Computed values

At the r²SCAN level, a Si vacancy with added 4 H near the interface of HfO2/SiO2 on Si0.75Ge0.25(001) strained to Si (3.1 Å into the Si0.75Ge0.25 from interface 1, the upper (001) face of Si0.75Ge0.25 against SiO2) (remark: one site in one model; not checked against measurements) shows a binding energy (positive if bound) relative to 4 separate atoms of interstitial H 6.6 Å into the Si0.75Ge0.25 (Fermi level at the VBM of Si0.75Ge0.25) of 8.09 eV.